Simulation summary

rev-vdW-DF2 predicts that the Cl dissociation step Mo((CH3)3CN)2Cl2* → Mo((CH3)3CN)2Cl* + Cl* on molybdenum(110) at an Si precoverage of 11.4 nm⁻² (lateral cell area: 1.75 nm²) (remark: the surface itself rearranges) has a length of the breaking Mo-Cl bond in the transition state of 3.07 Å, an abs(ν_imag) at the TS, rigid slab of 74 cm⁻¹, a net adsorbate charge at the transition state from Bader analysis of -2.06 e and a zero-point energy correction to the forward activation energy of -0.02 eV.